amorphous form of Ga2O3, O atom (bonded to 4 Ga; 3.97 Å from the defect) at interstitial H (charge +1; as a hydroxyl; nearest metals Ga at 2.4 Å, Ga at 2.5 Å, Ga at 2.5 Å, Ga at 2.6 Å and Ga at 3.0 Å); r²SCAN (remark: not checked against measurements; a learned potential made the glass; without the cell's charged background, about 0.2 eV higher per unit of positive charge; with the core hole its sign may differ); initial-state O 1s binding energy relative to the average for oxygen in the defect-free film: 0.22 eV; initial-state chemical shift of the O 1s XPS binding energy from the same atom's defect-free value: 0.04 eV
amorphous In-Ga-Zn oxide (In:Ga:Zn = 3:2:1), O atom (bonded to 3 Ga; 3.33 Å from the defect) at an O vacancy (charge +2; the missing O was bonded to 2 In, 1 Ga and 1 Zn; nearest metals In at 2.3 Å, In at 2.3 Å, Ga at 2.3 Å, Zn at 2.4 Å and Ga at 3.6 Å); r²SCAN (remark: not checked against measurements; a learned potential made the glass; includes a lasting rearrangement of the glass; without the cell's charged background, about 0.2 eV higher per unit of positive charge; with the core hole its sign may differ); initial-state O 1s binding energy relative to the average for oxygen in the defect-free film: 0.68 eV; initial-state chemical shift of the O 1s XPS binding energy from the same atom's defect-free value: 0.46 eV
amorphous In-Ga oxide (In:Ga = 1:2), O atom (bonded to 3 Ga; 2.57 Å from the defect) at an O vacancy (charge +2; the missing O was bonded to 2 Ga; nearest metals Ga at 1.9 Å, Ga at 2.7 Å, Ga at 2.8 Å, In at 2.8 Å and Ga at 3.1 Å); r²SCAN (remark: not checked against measurements; a learned potential made the glass; without the cell's charged background, about 0.2 eV higher per unit of positive charge; with the core hole its sign may differ); initial-state O 1s binding energy relative to the average for oxygen in the defect-free film: -0.14 eV; initial-state chemical shift of the O 1s XPS binding energy from the same atom's defect-free value: 0.26 eV